First-principles data

Zr3Nb3Ir2 (space group Pmm2), +2.25% shear strain between [100] and [001] by r2SCAN+rVV10+SOC => calculated band gap 0.00 eV
MgZn3Se3Te (space group Imm2) by PET-OMAD-S (machine-learned potential) => volume 24.7 Å³/atom
tetragonal calcium titanium oxide perovskite by SCAN0 => calculated smallest direct gap 4.912 eV; vs measured: CaTiO3 (orthorhombic perovskite, Pnma): smallest direct gap 3.5 eV (Gamma-Gamma, approximate)
BaAg2GeSe4 (space group I-42m) by mBEEF => formation energy -0.80 eV/atom
SrPtAl2 (space group P21/m), on the lattice of SrFeAl2 by GGA-PBEsol => density of states within about 0.4 eV of the Fermi level 0.476 states/eV per atom, shear modulus (Hill average) 38.69 GPa, Young's modulus (Hill average) 99.34 GPa, Poisson's ratio (Hill average) 0.284, longitudinal speed of sound in a polycrystal 4.349 km/s, transverse speed of sound in a polycrystal 2.390 km/s
CaAgAuGeS4 (space group C2) by MN12-SX => calculated band gap 1.22 eV
MnAu2Sn (space group Fm-3m) by MS1 => net magnetic moment 1.08 μB/atom
TaRh2Co (space group Ama2) by GGA-PBEsol (remark: without LO-TO splitting) => highest zone-center phonon frequency 271 cm-1
HfNbAg (space group I4mm) by r2SCAN meta-GGA => formation energy 0.08 eV/atom
ilmenite CdSnO3 (space group R-3), +1% uniaxial strain along [11-20] by HSE06 hybrid DFT => lattice constant a 5.459 Å, lattice constant c 15.03 Å, density 7.118 g/cm³, mean distance to the nearest neighbour 2.083 Å, shortest distance from Cd to its first shell of neighbours 2.223 Å, longest distance from Cd to its first shell of neighbours 2.496 Å; vs measured: unstrained CdSnO3 (ilmenite, R-3): a = 5.454, c = 14.968 Å; unstrained CdSnO3 (perovskite type, Pnma): density 7.615 g/cm³ (X-ray cell volume)
BaEuAg2Cu2Ge4 (space group C222) by GGA-PBEsol => density of states within about 0.2 eV of the Fermi level 0.736 states/eV per atom, spin polarisation near the Fermi level 54.46 %, largest spin moment on one atom 6.743 μB
TiPt7 (space group P-6m2) by HSE06 hybrid DFT => calculated band gap 0.00 eV